DFT results

formula	symmetry	functional	enthalpy of formation [eV/atom]
TiNiSi	P-62m, No. 189	GGA-PBEsol	-0.76